A surface Ti atom (bonded to 5 O, and to O of the adsorbate; 2.6 Å below the adsorbate-free surface's top heavy atom) beside reacted MoO2Cl2 (turned into Cl2FMoO2 (with F from the slab, on F and Ti)) on fluorinated anatase TiO₂(101), with 5.2 terminal F and 5.2 bridging F per nm² (coverage 0.86 per nm²) was studied in r²SCAN ΔSCF on r²SCAN+rVV10 geometries (remark: its lab check passed, but had no case like this; other products may be lower; less sure for a transition metal in a compound), where its Ti 2p3/2 CLS relative to the substrate component equals 0.10 eV, its initial-state contribution to the Ti 2p3/2 core-level shift relative to the substrate peak equals 0.05 eV and its final-state contribution to the Ti 2p3/2 core-level shift relative to the substrate peak equals 0.05 eV.